Calculated properties

Crystal & System & Method & Remark & Result \\
\hline
glassy germanium-antimony-selenium (11 at.% Ge, 25 at.% Sb and 64 at.% Se) & - & r2SCAN+rVV10 & a learned potential made the glass & phonon heat capacity Cv(100 K) in the harmonic approximation 0.205 J/(g K); phonon heat capacity Cv(150 K) in the harmonic approximation 0.239 J/(g K); phonon heat capacity Cv(200 K) in the harmonic approximation 0.255 J/(g K); phonon heat capacity Cv(250 K) in the harmonic approximation 0.263 J/(g K); phonon heat capacity Cv(300 K) in the harmonic approximation 0.268 J/(g K); phonon heat capacity Cv(400 K) in the harmonic approximation 0.273 J/(g K) \\
melt-quenched amorphous cobalt-tantalum-boron (77 at.% Co, 16 at.% Ta and 7 at.% B) & - & r²SCAN & a learned potential made the glass; this method failed its lab check & lattice thermal conductivity κL at 300 K 0.66 W/(m K) \\
glassy Hf24.3Zr13.1O38.2N24.4 & - & r2SCAN+rVV10 & a learned potential made the glass & phonon heat capacity Cv(100 K) in the harmonic approximation 0.123 J/(g K); phonon heat capacity Cv(150 K) in the harmonic approximation 0.182 J/(g K); phonon heat capacity Cv(200 K) in the harmonic approximation 0.229 J/(g K); phonon heat capacity Cv(250 K) in the harmonic approximation 0.265 J/(g K); phonon heat capacity Cv(300 K) in the harmonic approximation 0.291 J/(g K); phonon heat capacity Cv(400 K) in the harmonic approximation 0.324 J/(g K) \\
glassy B0.536N0.464:H (31 at.% H, 2.405 g/cm3) & - & r2SCAN with HSE06's shift & a learned potential made the glass; this method failed a lab check: refractive index & refractive index n at λ = 633 nm 2.222 \\
amorphous Co59Zr20Fe15B6 & - & r²SCAN & a learned potential made the glass & phonon heat capacity Cv(500 K) in the harmonic approximation 0.389 J/(g K); phonon heat capacity Cv(600 K) in the harmonic approximation 0.393 J/(g K) \\
glassy SiC0.37 (2.223 g/cm3) & - & r2SCAN+rVV10 & a learned potential made the glass & phonon heat capacity Cv(500 K) in the harmonic approximation 0.918 J/(g K); phonon heat capacity Cv(600 K) in the harmonic approximation 0.954 J/(g K) \\
amorphous Cu74Y26 & - & r²SCAN & a learned potential made the glass & density ρ 7.11 g/cc \\
glassy SrTiO3 & C incorporated on the O site, site-to-site average & HSE & this method missed its lab check; a learned potential made the glass & ε_vert(0→+1) − E_VBM 2.15 eV; E_CBM − ε_vert(0→+1) 2.65 eV; ε_vert(-1→0) − E_VBM 1.74 eV; E_CBM − ε_vert(-1→0) 3.06 eV; ε_vert(-1→-2) − E_VBM 4.50 eV; E_CBM − ε_vert(-1→-2) 0.31 eV \\
glassy Si13.8B13Al10.4O62.8 & - & r2SCAN+rVV10 & a learned potential made the glass & phonon heat capacity Cv(500 K) in the harmonic approximation 1.05 J/(g K); phonon heat capacity Cv(600 K) in the harmonic approximation 1.13 J/(g K) \\
glassy In34.4Si2.3Sn2.3O60.9 & - & r2SCAN+rVV10 & a learned potential made the glass & glass-limit thermal conductivity at 300 K from Cahill's formula 0.87 W/(m K); Cahill minimum lattice thermal conductivity κ_min at high temperature 0.96 W/(m K); compressional wave velocity 4.81 km/s; transverse sound velocity 2.43 km/s \\
amorphous B71N29 at 2.458 g/cm³ & - & r2SCAN+rVV10 & a learned potential made the glass & phonon heat capacity Cv(500 K) in the harmonic approximation 1.48 J/(g K); phonon heat capacity Cv(600 K) in the harmonic approximation 1.63 J/(g K) \\
amorphous Si54B31P15 oxide & - & r2SCAN+rVV10 & a learned potential made the glass & density ρ 2.22 g/cc \\
amorphous InGaZnO4 & Re on In's site & HSE & this method failed its lab check; a learned potential made the glass; only 3 of 6 sites gave a value & standard deviation of the thermodynamic transition level ε(+1/0) with respect to the VBM, over sites 0.34 eV; standard deviation of the thermodynamic transition level ε(+2/0) with respect to the VBM, over sites 0.19 eV \\
glassy La2Hf2O7 & Mg incorporated on the La site & HSE & this method missed its lab check; a learned potential made the glass & standard deviation of the vertical 0 → -1 trap level above the valence band edge, taken over sites 0.41 eV \\
glassy Zr22.4La13.1O64.5 & - & r2SCAN+rVV10 & a learned potential made the glass & density ρ 5.624 g/cc; elastic modulus 106.576 GPa; average cation coordination 6.451; avg. bond length 2.271 Å; energy of formation -3.703 eV/atom \\
amorphous Si94Al6 oxynitride with 8% N & - & HSE & a learned potential made the glass & calculated energy gap including band tails 4.862 eV \\
amorphous Si3N4 & interstitial Cl & HSE & this method missed its lab check in oxides; a learned potential made the glass; only 2 of 6 sites gave a value & standard deviation of the vertical +1 → 0 trap level above the valence band edge, taken over sites 0.31 eV \\
glassy Ti25Pb7Nb3.2O64.9 & - & r2SCAN+rVV10 & a learned potential made the glass & phonon heat capacity Cv(100 K) in the harmonic approximation 0.195 J/(g K); phonon heat capacity Cv(150 K) in the harmonic approximation 0.293 J/(g K); phonon heat capacity Cv(200 K) in the harmonic approximation 0.370 J/(g K); phonon heat capacity Cv(250 K) in the harmonic approximation 0.428 J/(g K); phonon heat capacity Cv(300 K) in the harmonic approximation 0.471 J/(g K); phonon heat capacity Cv(400 K) in the harmonic approximation 0.526 J/(g K) \\
glassy silicon-carbon-nitrogen-oxygen (22 at.% Si, 54 at.% C, 14 at.% N and 10 at.% O, 2.592 g/cm3) & - & r2SCAN+rVV10 & a learned potential made the glass; this method failed its lab check; its conductivities tend to be low & thermal conductivity (Allen-Feldman, 600 K) 1.67 W/(m K) \\
glassy arsenic-selenium-sulfur (28 at.% As, 21 at.% Se and 51 at.% S) & - & r2SCAN+rVV10 & a learned potential made the glass & electronic contribution to the dielectric constant 6.26; εs 8.29 \\
amorphous Si89Y11 oxide & - & r2SCAN+rVV10 & a learned potential made the glass & density ρ 2.540 g/cc; elastic modulus 56.537 GPa; average cation coordination 4.151; avg. bond length 1.709 Å; energy of formation -3.037 eV/atom \\
amorphous Ta2O5 & interstitial H, mean over sites, Fermi level at the valence band's top, against H2 molecules & HSE & this method failed its lab check; a learned potential made the glass & formation energy in charge state +1 -3.74 eV; formation energy in charge state -1 4.58 eV \\
melt-quenched amorphous zirconium-phosphorus (77 at.% Zr and 23 at.% P) & - & r²SCAN & a learned potential made the glass & density ρ 6.24 g/cc \\
glassy ITZO (Zn:Sn:In = 70:18:12) & - & r2SCAN+rVV10 & a learned potential made the glass & density ρ 6.074 g/cc; elastic modulus 104.980 GPa; average cation coordination 4.687; avg. bond length 2.034 Å; energy of formation -1.635 eV/atom \\